When SrYAu2Cu2 (P-3m1) is calculated with HSE (remark: doubtful: it includes the strain energy of another functional's geometry), the ΔEf is -0.5 eV/atom.
We ran HSE on Rb2ZnGeSe4 (I-42m) and found that its ΔEf is -0.9 eV/atom.
When CsRbGeCl4 (I4mm) is calculated with HSE, the ΔEf is -1.6 eV/atom.
When rhombohedral Mn5SSe3Te (R3m, rhombohedral) is calculated with r2SCAN+rVV10 (remark: not the ground state; doubtful: it includes the strain energy of another functional's geometry), the ΔEf is -0.8 eV/atom.
When tetragonal AgCu2I4 (P-42m, tetragonal) is calculated with r2SCAN+SOC (remark: doubtful: it includes the strain energy of another functional's geometry), the ΔEf is -0.4 eV/atom.
We ran rev-vdW-DF2 on MgZnSn2As4 (I-4) and found that its ΔEf is -0.2 eV/atom.
When Rb2HfCl4Br2 (I4/m) is calculated with HSE, the ΔEf is -2.0 eV/atom.
When tetragonal RuRh2Pt (I4/mmm, tetragonal) is calculated with LDA (remark: doubtful: it includes the strain energy of another functional's geometry), the ΔEf is 0.0 eV/atom.
When TaNiCuAl (F-43m) is calculated with SCAN, the ΔEf is -0.3 eV/atom.
When trigonal Ta4Nb2C3 (P31m, trigonal) is calculated with r2SCAN+SOC, the ΔEf is -0.7 eV/atom.
We ran HSE on In4Ga3P3As4 (R3m) and found that its ΔEf is -0.4 eV/atom.
When rhombohedral YPdGa2 (R-3m, rhombohedral) is calculated with r²SCAN, the ΔEf is -0.8 eV/atom.
We ran LDA on YScCTe (P63mc) and found that its ΔEf is -0.9 eV/atom.
We ran GGA-PBEsol on Zr3Pd (Pm-3n) and found that its ΔEf is -0.3 eV/atom.
We ran GGA-PBEsol on hexagonal TiVGe (P-62m, hexagonal) and found that its ΔEf is -0.5 eV/atom.
We ran r²SCAN on orthorhombic CdHg4STe4 (Imm2, orthorhombic) and found that its ΔEf is -0.3 eV/atom.